When Ti2PBr (P-6m2) is calculated with PW91 (remark: doubtful: it includes the strain energy of another functional's geometry), the energy of formation is -0.88 eV per atom.
We ran MACE-MPA-0 (machine-learned potential) on TiCrN2 (P4/mmm) (1 + 1 superlattice) and found that its energy of formation is -1.08 eV per atom.
We ran RPBE on Co₂Sb₂PS (No. 6) (remark: doubtful: it includes the strain energy of another functional's geometry) and found that its energy of formation is -0.22 eV per atom.
When ordered In₀.₅Ga₀.₅Sb (No. 156) (2 + 2 superlattice) is calculated with PET-MAD-S 1.6 (machine-learned potential), the energy of formation is -0.20 eV per atom.
We ran PBE on ordered Ti₀.₅Zr₀.₅N (No. 187) and found that its energy of formation is -1.62 eV per atom.
We ran SevenNet-0 (machine-learned potential) on Cu₃PtNiIr (No. 156) (1 + 1 superlattice) and found that its energy of formation is 0.02 eV per atom.
When Cs2AgAuO2 (C2/m) (1 + 1 superlattice) is calculated with r2SCAN, the energy of formation is -0.91 eV per atom.
When a two-dimensional (2D) nanosheet of SnSTe is calculated with optB86b-vdW, the energy of formation is -0.16 eV per atom.